With r²SCAN, we obtain for Ca₂NiRhSb₂ [Ibam] a nickel 3d occupation number per atom of 9.0, an E_F-referenced center of mass of the occupied Ni 3d partial DOS of -1.86 eV, a rhodium 4d occupation number per atom of 8.6, an E_F-referenced center of mass of the occupied Rh 4d partial DOS of -2.46 eV, an antimony 5s occupation number per atom of 1.7 and an E_F-referenced center of mass of the occupied Sb 5s partial DOS of -9.98 eV. Calculations on CaCuAgSn2 [I-4m2] with r²SCAN yield a copper 3d occupation number per atom of 9.8, an E_F-referenced center of mass of the occupied Cu 3d partial DOS of -2.89 eV, a silver 4d occupation number per atom of 9.8, an E_F-referenced center of mass of the occupied Ag 4d partial DOS of -5.34 eV, a tin 5s occupation number per atom of 1.6 and an E_F-referenced center of mass of the occupied Sn 5s partial DOS of -7.60 eV. With r²SCAN+U, we obtain for NaSrFeF₆ [P2₁2₁2₁] an iron 3d occupation number per atom of 5.5, a centroid of the occupied Fe 3d PDOS (E_VBM = 0) of -4.95 eV, a fluorine 2p occupation number per atom of 5.7 and a centroid of the occupied F 2p PDOS (E_VBM = 0) of -1.97 eV. Calculations on C₉H₇BrN₂O₄ [P2₁] with r²SCAN+rVV10 yield a carbon 2p occupation number per atom of 2.6, a centroid of the occupied C 2p PDOS (E_VBM = 0) of -5.51 eV, a hydrogen 1s occupation number per atom of 0.6, a centroid of the occupied H 1s PDOS (E_VBM = 0) of -6.72 eV, an oxygen 2p occupation number per atom of 4.5 and a centroid of the occupied O 2p PDOS (E_VBM = 0) of -4.29 eV. With r²SCAN+rVV10, we obtain for Hg₂MnTe₃ [P3m1] a tellurium 5p occupation number per atom of 4.9 and a centroid of the occupied Te 5p PDOS (E_VBM = 0) of -2.42 eV. Calculations on BiCuGe₂O₆ [C2/c] with r²SCAN yield a bismuth 6s occupation number per atom of 1.8, a centroid of the occupied Bi 6s PDOS (E_VBM = 0) of -9.66 eV, a bismuth 6p occupation number per atom of 1.2, a centroid of the occupied Bi 6p PDOS (E_VBM = 0) of -5.57 eV, a copper 3d occupation number per atom of 9.7 and a centroid of the occupied Cu 3d PDOS (E_VBM = 0) of -0.61 eV. Calculations on cobalt dioxide (CoO₂) [Pnnm] with r²SCAN+U yield a cobalt 3d occupation number per atom of 7.1, an E_F-referenced center of mass of the occupied Co 3d partial DOS of -3.21 eV, an oxygen 2p occupation number per atom of 4.8 and an E_F-referenced center of mass of the occupied O 2p partial DOS of -4.17 eV. With r²SCAN, we obtain for LuBe₁₃ [Fm-3c] a lutetium 5d occupation number per atom of 2.1, an E_F-referenced center of mass of the occupied Lu 5d partial DOS of -2.63 eV, a lutetium 4f occupation number per atom of 14 and an E_F-referenced center of mass of the occupied Lu 4f partial DOS of -4.51 eV.